First-principles data

We ran r2SCAN meta-GGA on a C dangling bond (backed by three Si) near the interface of nitrided SiO2 on 4H-SiC(11-20) (0.7 Å into the 4H-SiC from interface 2, total charge 0, reaction: C• + H2 → C-H + H) (remark: one path at one site in one model; the same calculation in HSE06 missed its lab check) and found that its energy of the initial state with respect to the neutral dangling bond plus free H₂ is -0.01 eV, its energy of the transition state with respect to the neutral dangling bond plus free H₂ is 0.58 eV, its final-state energy, E_FS, with the bare neutral dangling bond and H₂ in the gas phase as the energy zero is 0.17 eV and its reaction energy at infinite separation of reactants and products is 0.26 eV.
We ran LC-ωPBE on a Si dangling bond (backed by three Si, a centre of the Pb family) near the interface of SiO2 on Si(110) (0.7 Å into the Si from interface 2, total charge 0, reaction: Si• + H2 → Si-H + H) (remark: one path at one site in one model; the bonds that change differ from those named; the released atom ends up bonded, not free; the same calculation in HSE06 missed its lab check) and found that its energy of the initial state with respect to the neutral dangling bond plus free H₂ is 0.51 eV, its energy of the transition state with respect to the neutral dangling bond plus free H₂ is 1.57 eV, its final-state energy, E_FS, with the bare neutral dangling bond and H₂ in the gas phase as the energy zero is 1.04 eV and its reaction energy at infinite separation of reactants and products is 1.04 eV.
We ran r2SCAN meta-GGA on a near-interface N dangling bond back-bonded to two Si for Si₃N₄ on polar GaN faces (3.3 Å into the amorphous Si3N4 from interface 2, the N face, (000-1), of GaN against Si3N4, total charge 0, reaction: N• + H2 → N-H + H) (remark: one path at one site in one model; the released atom ends up bonded, not free; not checked against measurements) and found that its energy of the initial state with respect to the neutral dangling bond plus free H₂ is 0.33 eV and its reaction energy at infinite separation of reactants and products is 0.41 eV.
We ran HSE06 hybrid DFT on a gallium dangling bond back-bonded to three nitrogen atoms near the interface of SiO₂ with the (11̄00) surface of GaN (0.7 Å into the GaN from interface 1, total charge 0, reaction: Ga• + H2 → Ga-H + H) (remark: one path at one site in one model; not checked against measurements) and found that its energy of the initial state with respect to the neutral dangling bond plus free H₂ is 0.47 eV and its reaction energy at infinite separation of reactants and products is 1.21 eV.
We ran RPBE on a three-coordinated Si dangling-bond site (neighbours: two Si, one O) near the interface of La-doped HfO₂/SiO₂ on a Si(001) substrate (0.4 Å into the Si from interface 4, the lower (001) face of Si against SiO2, total charge 0, reaction: Si• + H2 → Si-H + H) (remark: one path at one site in one model; the released atom ends up bonded, not free; the same calculation in HSE06 missed its lab check) and found that its energy of the initial state with respect to the neutral dangling bond plus free H₂ is 0.11 eV, its energy of the transition state with respect to the neutral dangling bond plus free H₂ is 1.30 eV, its final-state energy, E_FS, with the bare neutral dangling bond and H₂ in the gas phase as the energy zero is 0.02 eV and its reaction energy at infinite separation of reactants and products is 1.07 eV.
We ran HSE06 hybrid DFT on a Si dangling bond backed by two Si and one O near the SiO₂/Si₀.₇₅Ge₀.₂₅(001) interface, with the Si₀.₇₅Ge₀.₂₅ strained to Si (0.7 Å into the Si0.75Ge0.25 from interface 2, total charge 0, reaction: Si• + H2 → Si-H + H) (remark: one path at one site in one model; the released atom ends up bonded, not free; this method missed its lab check) and found that its energy of the initial state with respect to the neutral dangling bond plus free H₂ is 0.59 eV, its energy of the transition state with respect to the neutral dangling bond plus free H₂ is 1.06 eV, its final-state energy, E_FS, with the bare neutral dangling bond and H₂ in the gas phase as the energy zero is 0.58 eV and its reaction energy at infinite separation of reactants and products is 1.20 eV.